Computed values

According to HSE06 with spin-orbit coupling, K2LaBiTe4 (space group P2/m) has a minimum direct gap minus fundamental gap from HSE06 with spin-orbit coupling of 0.14 eV and a SOC-induced band gap narrowing (HSE06) of 0.68 eV.
According to HSE06 with spin-orbit coupling, cubic CoNbGe (space group F4̄3m) has a minimum direct gap minus fundamental gap from HSE06 with spin-orbit coupling of 0.29 eV and a SOC-induced band gap narrowing (HSE06) of 0.03 eV.
According to HSE06 with spin-orbit coupling, hexagonal CdCsAs (space group P6₃/mmc) has a minimum direct gap minus fundamental gap from HSE06 with spin-orbit coupling of 0.00 eV and a SOC-induced band gap narrowing (HSE06) of 0.11 eV.
According to HSE06 with spin-orbit coupling, tetragonal PdK₂I₆ (space group I4/mmm) has a minimum direct gap minus fundamental gap from HSE06 with spin-orbit coupling of 0.50 eV and a SOC-induced band gap narrowing (HSE06) of 0.20 eV.
At the HSE06 with spin-orbit coupling level, SbSeBr (space group Pnma) shows a minimum direct gap minus fundamental gap from HSE06 with spin-orbit coupling of 0.18 eV and a SOC-induced band gap narrowing (HSE06) of 0.16 eV.
At the HSE06 with spin-orbit coupling level, cubic IrBa₃Br₃ (space group Pm3̄m) shows a minimum direct gap minus fundamental gap from HSE06 with spin-orbit coupling of 0.00 eV and a SOC-induced band gap narrowing (HSE06) of 0.49 eV.
At the HSE06 with spin-orbit coupling level, tetragonal PtNa₂H₄ (space group I4/mmm) shows a minimum direct gap minus fundamental gap from HSE06 with spin-orbit coupling of 0.00 eV and a SOC-induced band gap narrowing (HSE06) of 0.26 eV.
According to HSE06 with spin-orbit coupling, orthorhombic BiSrCs (space group Pnma) has a minimum direct gap minus fundamental gap from HSE06 with spin-orbit coupling of 0.01 eV and a SOC-induced band gap narrowing (HSE06) of 0.34 eV.
At the HSE06 with spin-orbit coupling level, tetragonal NaSbSe₂ (space group P4₁22) shows a minimum direct gap minus fundamental gap from HSE06 with spin-orbit coupling of 0.00 eV and a SOC-induced band gap narrowing (HSE06) of 0.05 eV.
At the HSE06 with spin-orbit coupling level, trigonal BiAgSe₂ (space group P3̄m1) shows a minimum direct gap minus fundamental gap from HSE06 with spin-orbit coupling of 0.55 eV and a SOC-induced band gap narrowing (HSE06) of 0.40 eV.
At the HSE06 with spin-orbit coupling level, trigonal Al₂Mg₂Se₅ (space group P3̄m1) shows a minimum direct gap minus fundamental gap from HSE06 with spin-orbit coupling of 0.00 eV and a SOC-induced band gap narrowing (HSE06) of 0.14 eV.
At the HSE06 with spin-orbit coupling level, Na2LuBiS4 (space group R-3m) shows a minimum direct gap minus fundamental gap from HSE06 with spin-orbit coupling of 0.22 eV and a SOC-induced band gap narrowing (HSE06) of 0.67 eV.
According to HSE06 with spin-orbit coupling, Hf4TaNb3O18 (space group P1) has a minimum direct gap minus fundamental gap from HSE06 with spin-orbit coupling of 0.05 eV and a SOC-induced band gap narrowing (HSE06) of 0.01 eV.
At the HSE06 with spin-orbit coupling level, monoclinic NaSbS₂ (space group C2/c) shows a minimum direct gap minus fundamental gap from HSE06 with spin-orbit coupling of 0.00 eV and a SOC-induced band gap narrowing (HSE06) of 0.03 eV.
According to HSE06 with spin-orbit coupling, tetragonal GaInZnSe₄ (space group I4̄) has a minimum direct gap minus fundamental gap from HSE06 with spin-orbit coupling of 0.00 eV and a SOC-induced band gap narrowing (HSE06) of 0.14 eV.
According to HSE06 with spin-orbit coupling, trigonal SnAlSrH (space group P3m1) has a minimum direct gap minus fundamental gap from HSE06 with spin-orbit coupling of 0.77 eV and a SOC-induced band gap narrowing (HSE06) of 0.15 eV.